Simulation summary

monoclinic In6NPAs4 [Pm], substitutional selenium on the arsenic site (Se(As)) (site 2 of 4), 1 of 8 replaced by HSE06 -> computed gap between the highest occupied and lowest unoccupied levels 0.000 eV
stannite silver zinc tin sulfide by PBEsol+D3(BJ) -> computed gap between the highest occupied and lowest unoccupied levels 0.197 eV
In5GaAlP7 [R3m], neutral P vacancy (site 7 of 7), 42-atom cell by HSE06 -> computed gap between the highest occupied and lowest unoccupied levels 0.000 eV, maximum atom-resolved spin moment 0.134 μ_B
AgAlO2 [Pna21], Rh substituting for Ag, 1 in 8 by PBEsol -> computed gap between the highest occupied and lowest unoccupied levels 0.000 eV
monoclinic In6P3AsSb2 [Pm], neutral indium monovacancy (V(In)) (site 4 of 6), 24-atom supercell by PBEsol -> computed gap between the highest occupied and lowest unoccupied levels 0.000 eV
B20 RuGe [P213], substitutional silver on the ruthenium site (Ag(Ru)), 1 of 16 replaced by TASK -> computed gap between the highest occupied and lowest unoccupied levels 0.000 eV
triclinic La6P3As2Bi [P-1] by HSE06 -> computed gap between the highest occupied and lowest unoccupied levels 0.000 eV
AuGa5Te8 [C2], neutral Te interstitial, 56-atom cell by PBEsol -> computed gap between the highest occupied and lowest unoccupied levels 0.000 eV
foordite (tin niobate), substitutional zirconium on the niobium site (Zr(Nb)), with 25% zirconium by HISS -> computed gap between the highest occupied and lowest unoccupied levels 1.356 eV, total magnetic moment per cell 1 μ_B, maximum atom-resolved spin moment 0.172 μ_B
tetragonal tantalum phosphide [I41md], substitutional sulfur on the phosphorus site (S(P)), 1 of 18 replaced by r²SCAN -> computed gap between the highest occupied and lowest unoccupied levels 0.000 eV
Al2O3 [Pbcn], Te substituting for Al, 6.25% Te by GW (G0W0 from r2SCAN) -> computed gap between the highest occupied and lowest unoccupied levels 2.701 eV
Sc3InAl2N6 [C2/m], neutral N vacancy (next to 3 Al and 3 Sc), 36-atom cell by LDA -> computed gap between the highest occupied and lowest unoccupied levels 0.000 eV
hexagonal tungsten disilicide [P6222], substitutional tin on the silicon site (Sn(Si)), with 5.56% tin by r²SCAN -> computed gap between the highest occupied and lowest unoccupied levels 0.000 eV
monoclinic WCl3Br [C2/m], substitutional iodine on the chlorine site (I(Cl)) (2-fold site), with 2.78% iodine by vdW-DF-C09 -> computed gap between the highest occupied and lowest unoccupied levels 0.067 eV
ScTl2BiSe4 [P2/m], neutral Bi-on-Tl antisite (site 1 of 2), 32-atom cell by HSE06 -> computed gap between the highest occupied and lowest unoccupied levels 0.362 eV, total magnetic moment per cell 0.000 μ_B, maximum atom-resolved spin moment 0.000 μ_B
ZrSiO4 [I41/amd], Rh substituting for Si, 1 in 6 by HSE06 -> computed gap between the highest occupied and lowest unoccupied levels 2.526 eV, total magnetic moment per cell 1 μ_B, maximum atom-resolved spin moment 0.506 μ_B